DFT results

trigonal Zr8Ge2C3N3 in P-3m1, neutral C on the N site (CN) (site 2 of 2), supercell of 48 atoms | r²SCAN+SOC | density of states N(E) averaged over approximately EF ± 0.4 eV 0.278 states/eV per atom
NiAs-type TiS | rMS-RPBEl | density of states N(E) averaged over approximately EF ± 0.4 eV 0.584 states/eV per atom
CV2 in P-3m1, Mg substituting for V, 1 in 18 | r²SCAN (remark: doubtful: the average over energy may be far from the value at the Fermi level itself, and can even change the other way) | density of states N(E) averaged over approximately EF ± 0.4 eV 0.567 states/eV per atom
monoclinic Au5InSb2 in P2_1/m, In-site Cd (CdIn), substituted fraction x = 1/4 | GGA-PBEsol | density of states N(E) averaged over approximately EF ± 0.4 eV 0.357 states/eV per atom
2H-NbSe2, Nb-site Pt (PtNb), substituted fraction x = 1/8 | rVV10 (remark: doubtful: the average over energy may be far from the value at the Fermi level itself, and can even change the other way) | density of states N(E) averaged over approximately EF ± 0.4 eV 0.521 states/eV per atom
2H-TaSe2 in P63/mmc | HSE06+D3(BJ) | density of states N(E) averaged over approximately EF ± 0.4 eV 0.535 states/eV per atom
orthorhombic PtPd3Zr2Si4 in C222 | GAM | density of states N(E) averaged over approximately EF ± 0.4 eV 0.491 states/eV per atom
orthorhombic USeTe in Pnma | r²SCAN | density of states N(E) averaged over approximately EF ± 0.4 eV 0.730 states/eV per atom | near-EF spin polarization 86.68 % | highest spin magnetic moment among all atomic sites 2.050 μB
Si3C2Ge in Pmn21 | HSE | density of states N(E) averaged over approximately EF ± 0.4 eV 0.087 states/eV per atom
hexagonal Zr5Sb3 in P6_3/mcm, neutral Zr self-interstitial (Zr_{i}), supercell of 32 atoms | r²SCAN-L | density of states N(E) averaged over approximately EF ± 0.4 eV 0.740 states/eV per atom
tetragonal In5Ti2 in P4/mbm | GAM | density of states N(E) averaged over approximately EF ± 0.4 eV 0.670 states/eV per atom
CuInSn2 in P4/mmm | GGA-PBEsol | density of states N(E) averaged over approximately EF ± 0.4 eV 0.383 states/eV per atom